First-principles data

With DFT-r2SCAN, we obtain for Ti3Ni2In3 (space group No. 189) a density of states within about 0.2 eV of the Fermi energy of 0.673 states/eV per atom, a near-EF spin polarization of 26.89 % and a maximum atom-resolved spin moment of 0.333 μB. Calculations on In3Al3As4Bi2 (space group No. 8) (on the lattice of In3Al3As4Sb2) with DFT (LDA) yield a calculated energy band gap of 0.00 eV. With TASK, we obtain for NiAs-type barium oxide (-0.8% biaxial strain in the (11-20) plane) an absorption edge at α = 10 μm⁻¹ of 5.260 eV, an optical reflectance for 589 nm light of 10.13 %, a 589 nm refractive index of 1.934, an extinction coefficient at 589 nm of 0.000, a 193 nm refractive index of 2.305 and an extinction coefficient at 193 nm of 0.592. When unstrained BaO (rock-salt, Fm-3m) is measured, the refractive index is 1.98 (at 589 nm). With DFT-PBEsol, we obtain for AgAlTe2 (silver aluminum telluride) (space group No. 122) (-1.5% biaxial strain in the (100) plane) a CBM effective mass of 0.10 m_0. Calculations on Au2InGa2 (space group No. 194) (+1% uniaxial strain along [0001]) with optB86b-vdW yield a density of states within about 0.2 eV of the Fermi energy of 0.345 states/eV per atom, a ΔE vs. the undeformed cell of 0.641 meV/atom and a σ_uniaxial (tensile > 0) of 1.039 GPa. With r2SCAN+rVV10, we obtain for HfNbZrS6 (space group R3) a lowest optical-branch frequency at the BZ center (negative for an imaginary mode) of 69.61 cm^-1. With MACE-MPA-0 (machine-learned potential), we obtain for Li2InBiCl6 (space group No. 148) a lowest optical-branch frequency at the BZ center (negative for an imaginary mode) of 17.32 cm^-1. With DD-PBE0, we obtain for 36H-silicon carbide (-1.5% biaxial strain in the (0001) plane) a calculated lowest direct band-gap energy E_dir of 3.886 eV. In experiments on unstrained SiC (3C, F-43m), the smallest direct gap is 6.0 eV (298 K).